Computed values

Within RPBE ΔSCF on r2SCAN+rVV10 geometries, a surface Ru atom (bonded to 6 Al and 4 Ru, and to Ti of the adsorbate; 0.1 Å below the adsorbate-free surface's top heavy atom) beside reacted TiCl4 (split into Cl3Ti (on Al and Ru) and Cl (on Al and Ru)) on clean RuAl(110) slab (adsorbate coverage of 1.00 per nm²) (remark: its lab check passed, but had no case like this; its calibration, in a metal, may not carry over; other products may be lower) is found to have a core-level Ru 3d5/2 binding energy (from the Fermi level, calibrated to one measured line) of 279.16 eV.